| formula | symmetry | system | theory | result |
|---|---|---|---|---|
| MoSeTe | - | sheet | LAK | calculated bandgap 1.24 eV |
| LaAsO4 | I41/amd | at 12 GPa | DFT (LDA) | lowest optical phonon frequency at Γ (imaginary shown as negative) -92.31 cm⁻¹; direction-averaged optical dielectric constant 3.755; static refractive index n(0) averaged over directions 1.938; birefringence n_∥ − n_⊥ relative to the optic axis 0.074 |
| Zn2SbI | P3m1, trigonal | - | PBE+D3(BJ) | density 5.101 g/cc; average nearest-neighbour interatomic distance 2.635 Å; lattice constant a 4.433 Å; lattice parameter c 7.258 Å; mean distance d_avg of the 4 nearest atoms from the Sb site 2.562 Å |
| HfTi2VO8 | Cm, monoclinic | +3% biaxial strain in the (001) plane | SevenNet-0+D3(BJ) (machine-learned potential) | volume 13.1 Å3/atom |
| Pt2VPdGe2Si2 | Pm, monoclinic | - | DFT-PBE | near-Fermi-level density of states (DOS, window half-width ≈ 0.2 eV) 0.504 states/eV per atom; spin polarisation of the electronic states near the Fermi level -7.71 %; highest spin moment of any atom 0.892 μB |
| RuCoNiSi6 | Imm2, orthorhombic | - | PET-OMat-S (machine-learned potential) | heat of formation -0.38 eV atom⁻¹ |
| IrNi7Ge2Si6 | Pm, monoclinic | - | DFT-PBEsol | calculated bandgap 0.00 eV |
| K2ZrWO6 | P4/mmm, tetragonal | - | DFT-PBE | near-Fermi-level density of states (DOS, window half-width ≈ 0.2 eV) 0.093 states/eV per atom |